Calculated properties

| crystal | symmetry | case | method | remark | result |
|---|---|---|---|---|---|
| GeNb2Te4 | P2_1/c | - | HSE06 | - | computed minimum direct energy gap 0.50 eV; computed E_gap with SO coupling 0.17 eV |
| Hf2TiO6 | P2_1/c | - | r²SCAN | - | theoretical density 8.43 g cm⁻³; cohesive energy 7.44 eV per atom |
| KInMo3O8 | P6_3mc | - | HSE06 | - | computed E_gap 1.84 eV |
| KZr2TaON3 | R3m | - | GGA-PBEsol | - | magnetic moment 0.00 μB/atom |
| Ti3N4 | C2/m | - | r²SCAN | - | theoretical density 4.46 g cm⁻³; decomposition energy ΔE_d (compound minus competing phases) 66 meV per atom; cohesive energy 6.38 eV per atom |
| MnNi3Sn2(10-13) surface | P-3m1 | - | r²SCAN | - | specific surface energy 1.14 J/m2 |
| CaSnF6(10-10) surface | P-31c | against: Si | r2SCAN+rVV10 | about 0.8 eV less on a face of like energy | semilocal ionisation potential IP = E_vac − E_V 11.21 eV; EA (semi-local DFT) 4.65 eV |
| Zr4Al2C5 | P-3m1 | - | r²SCAN | - | heat of formation -0.75 eV per atom |